DFT results

Calculations on HNMe2 adsorbed on α-cristobalite SiO2(101) with 2.4 OSiMe3 and 2.4 OH per nm² (adsorbed as the whole molecule, 0.61 per square nanometre) with RPA@PBEsol//r2SCAN+rVV10 (remark: not checked against measurements; distant slab atoms move, so it may depend on the cell's size; one of several forms of this termination) yield an adsorption energy (negative if bound) of -0.47 eV.
With LAK on r2SCAN geometries, we obtain for a Ga atom (bonded to 4 O; 2.97 Å from the defect) at an O vacancy (charge +2; the missing O was bonded to 1 In and 3 Zn; nearest metals In at 1.6 Å, Zn at 2.5 Å, Zn at 2.5 Å, Zn at 2.7 Å and Ga at 3.0 Å) in amorphous In-Ga-Zn oxide (In:Ga:Zn = 1:1:4) (remark: such values missed their lab check; a learned potential made the glass) a quadrupole coupling C_Q of ⁷¹Ga of 9.2 MHz.
Calculations on the reaction Hf-O + H2 → Hf-H + H-O of one molecule with one Hf-O bond in amorphous HfO₂ network (for one 2.17 Å Hf–O linkage taken as typical, its attacked Hf having 7 bonds to O and its outgoing O bridging 4 Hf at 101°, 106° and 130° to the linkage) with r2SCAN+rVV10 (remark: this method missed its lab check on reaction energies; a learned potential made the glass; other bonds change too; the search is unsure in glasses with a metal; the attacked bond doesn't fully break) yield a free energy of reaction (each gas at 1 bar, 25 °C) of 2.57 eV, a free energy of reaction (each gas at 1 bar, 400 °C) of 3.08 eV and a free energy of reaction (each gas at 1 bar, 900 °C) of 3.76 eV.
Calculations on Hf on W's site beside an adatom of H in free-standing monolayer 2H-WSe2 with r2SCAN+rVV10 (remark: the same atoms are lower as another defect; such values missed their lab check) yield a transition level above valence band (0/-1) of 0.55 eV, a transition level below conduction band (0/-1) of 1.16 eV and a transition level relative to the vacuum level (0/-1) of -4.80 eV.
Calculations on SnNb₃S₆ [P6₃/mcm] (crystal structure from r2SCAN) with PBEsol + Boltzmann transport with a constant relaxation time (remark: the same calculation in r2SCAN missed its lab check on Hall coefficients for a constant mean free path; so anisotropic that a polycrystal's value can lie far from the mean) yield an ordinary weak-field Hall coefficient at 295 K (negative if electron-like) (field along a) of 8.61 ×10⁻¹⁰ m³/C, an ordinary weak-field Hall coefficient at 295 K (negative if electron-like) (field along c) of 14.0 ×10⁻¹⁰ m³/C and an ordinary weak-field Hall coefficient at 295 K (negative if electron-like) (averaged over directions) of 10.4 ×10⁻¹⁰ m³/C.
Calculations on initially bare Al(111), after adsorbing 1.2 N per nm² (0.83 nm² cell) with r2SCAN+rVV10 (remark: a rebuilt layer, which a real surface needn't reach) yield a mean Bader charge (added N bonded to 4 Al) of -2.57 e and a mean N-Al bond length (added N bonded to 4 Al) of 1.903 Å.
Calculations on the gas-phase electron-impact dissociative ionization Mo(N₂) + e⁻ → N₂⁺ + Mo + 2e⁻ with ωB97M-V//ωB97X-D3(BJ) (remark: not checked against measurements; unsure, as CCSD(T) disagrees) yield a thermochemical threshold energy at 0 K of 15.94 eV.
Calculations on Mo(NH)(PF₃)₃* dissociation to MoN(PF₃)₃* and H* on the Mo/N termination of β-Mo₂N(001) with harmonic transition-state theory on optB88-vdW//rev-vdW-DF2 (remark: the same calculation in rev-vdW-DF2 missed its lab check on barriers) yield a log10 of the forward rate constant in s⁻¹ (200 °C) of 2.1, a log10 of the forward rate constant in s⁻¹ (300 °C) of 4.2 and a log10 of the forward rate constant in s⁻¹ (400 °C) of 5.6.
With DD-PBE0 on HSE06 geometries, we obtain for interstitial Zr in monoclinic ZrO₂ (charge +1, spin 1/2, about C1 symmetry, nucleus: Zr with 7 O at 2.13 to 2.29 Å and 1 Zr at 2.76 Å, 2.76 Å from the atom with the most spin) (remark: hardly checked against measurements for such a metal; the orbital term is left out, and may be large; the isotropic part lacks core polarization) an axial ⁹¹Zr hyperfine coupling b (A∥ = a + 2b) of -14.0 MHz.
Calculations on an O vacancy in amorphous In-Ga-Zn oxide (In:Ga:Zn = 4:1:1) (23 sampled sites that can trap electrons, Fermi level at the conduction band minimum) with DD-PBE0 (remark: a learned potential made the glass; not checked against measurements) yield a share of sites whose stable charge is 0 of 57 % and a share of sites whose stable charge is +2 of 43 %.
Calculations on [Al(H₂O)₆]³⁺(aq) + C₅H₈NO₂⁻(aq) ⇌ [Al(C₅H₉NO₂)(OH)(H₂O)₄]²⁺(aq) + H₂O (ligand, in any protonation state: L-prolinate) with LC-ωPBE-D3(BJ)/SMD//B3LYP-D4 with no outer waters (remark: the same calculation in ωB97M-V/SMD missed its lab check; the method's mean absolute error on like measurements is 8.8 log units) yield a log10 of the binding constant at 25 °C of 20.6.
With r2SCAN-D4//ωB97X-D3(BJ), we obtain for the gas-phase dissociative electron attachment e⁻ + SnMe3(SiCl3) → SnMe3⁻ + SiCl3 (remark: not checked against measurements) a thermochemical threshold energy at 0 K of 1.25 eV.
With HSE06 on r2SCAN geometries, we obtain for an In atom (bonded to 6 O; 3.25 Å from the defect) at interstitial H (charge +1; as a hydroxyl; nearest metals In at 2.5 Å, In at 2.6 Å, In at 2.8 Å, In at 2.9 Å and In at 2.9 Å) in a-In-Ga-O (cation ratio In:Ga = 3:1) (remark: such values missed their lab check, which had only other elements; a learned potential made the glass) a quadrupole coupling C_Q of ¹¹⁵In of 187 MHz.
With HSE06 ΔSCF on r2SCAN geometries, we obtain for an O atom (of a hydroxyl; neighbours Zn at 2.03 Å (which has 4 O), Zn at 2.11 Å (4 O), Zn at 2.12 Å (4 O); H at 0.971 Å; 0.97 Å from the defect) at interstitial H (charge +1; as a hydroxyl; nearest metals Zn at 2.5 Å, Zn at 2.6 Å, Zn at 2.6 Å, In at 2.7 Å and In at 3.2 Å) in amorphous InGaZnO₄ with a low mass density of 5.24 g cm⁻³ (remark: a learned potential made the glass; includes a lasting rearrangement of the glass; without the cell's charged background, about 0.2 eV higher per unit of positive charge) a core-level O 1s binding-energy shift (relative to its element's mean in the defect-free film) of 1.41 eV.
With r²SCAN, we obtain for the complex formed by a Si-for-Al substitution and a Si-for-Al substitution in α-Al₂O₃ [R3̄c] (in the q = -2 charge state) (remark: leaves out electrons in basins with no nucleus) a Bader charge of Al (mean over 3 atoms 4.6 Å from the defect's centre) of 2.51 e and a Bader charge of Al (mean over 2 atoms 5.0 Å from the defect's centre) of 2.50 e.
Calculations on interstitial H near the interface of amorphous Al2O3 on amorphous In3GaZn2O8 (0.2 Å into the amorphous Al2O3 from interface 2, bonded to 1 O at charge +1, bonded to 1 Ga at charge -1) with HSE06 (remark: one site in one model; one charge is only metastable; the H stays a proton, with its electrons on the stack's own atoms; this method missed its lab check) yield a transition level above valence band of amorphous In3GaZn2O8 (+1/0) of 4.45 eV, a transition level below conduction band of amorphous In3GaZn2O8 (+1/0) of -2.19 eV, a transition level above valence band of amorphous Al2O3 (+1/0) of 4.95 eV and a transition level below conduction band of amorphous Al2O3 (+1/0) of 0.49 eV.